First-principles data

BaMgHF3 [Cmcm]
functional: DFT-r2SCAN
nearest neighbours (Mg–H): 1.89 Å
nearest neighbours (Mg–F): 1.94 Å
nearest neighbours (Ba–F): 2.64 Å

Sr2Pt4As3 [I-4m2]
functional: DFT-r2SCAN
interband ε2 (0.5 eV): 24
interband ε2 (0.75 eV): 22
interband ε2 (1 eV): 25
interband ε2 (1.25 eV): 19
interband ε2 (1.5 eV): 16
interband ε2 (2 eV): 15

Ta7InO19 [No. 188]
functional: DFT-r2SCAN
hole mass (in the ab plane): 1.9 m_e
hole mass (along c): 11 m_e

Al2InPd8 [No. 12]
functional: DFT-r2SCAN
states at the Fermi level per eV per atom of its element (Pd 4d): 0.26
states at the Fermi level per eV per atom of its element (In 5s): 0.081
states at the Fermi level per eV per atom of its element (In 5p): 0.34
states at the Fermi level per eV per atom of its element (Al 3p): 0.31

AlPt4Ca2Si3 [No. 115]
functional: DFT-r2SCAN
mean Bader basin volume (Ca): 12.8 Å³
mean Bader basin volume (Pt): 26.1 Å³
mean Bader basin volume (Al): 6.5 Å³
mean Bader basin volume (Si): 13.1 Å³

In3ZnPt12 [No. 123]
functional: DFT-r2SCAN
states at the Fermi level per eV per atom of its element (Pt 5d): 0.91
states at the Fermi level per eV per atom of its element (Zn 3d): 0.014
states at the Fermi level per eV per atom of its element (In 5s): 0.16
states at the Fermi level per eV per atom of its element (In 5p): 0.11

Fe4TaSc [No. 216]
functional: DFT-r2SCAN
electrons per atom (filled shells, Sc 3d): 2.0
band centre from the Fermi level (filled shells, Sc 3d): -2.14 eV
electrons per atom (filled shells, Ta 5d): 4.0
band centre from the Fermi level (filled shells, Ta 5d): -2.47 eV
electrons per atom (filled shells, Fe 3d): 6.8
band centre from the Fermi level (filled shells, Fe 3d): -2.56 eV

NaClO2F2 [No. 63]
functional: DFT-HSE06
computed least direct gap: 4.98 eV
computed band gap with spin-orbit coupling: 4.98 eV